Computed values

Q: What does rev-vdW-DF2 give for the band of the Si-N stretch of NH2 bonded to Si (mixed with the motion of the slab's own bonds; 7 modes per cell) at the reacting site before the step N-H* + HfCl4 → N-HfCl3* + HCl on α-cristobalite SiO2(101) with 4.9 NH2 per nm² (1.6 nm² cell) (remark: not checked against measurements; one of several forms of this termination)?
A: The infrared intensity (per cell, field normal to the surface) is 310 km/mol.